Computed values

When 4H-BaMnO₃ is calculated with r2SCAN+U, the incompressibility is 132 GPa.